[harmonic transition-state theory on rev-vdW-DF2] dissociation of adsorbed IrF₆ into adsorbed IrF₅ and F on Al/Ir-terminated IrAl(110) at a preadsorbed Ir coverage of 15.6 nm⁻², surface cell area 1.02 nm² (remark: this method missed its lab check on clean surfaces' barriers; DFT didn't follow the whole path; may be too fast, as any rise to the separated fragments isn't counted): log10 of the forward rate constant in s⁻¹ (200 °C) = 7.5, log10 of the forward rate constant in s⁻¹ (300 °C) = 8.4, log10 of the forward rate constant in s⁻¹ (400 °C) = 9.0, log10 of the reaction probability per collision from the gas (300 °C) = 0.0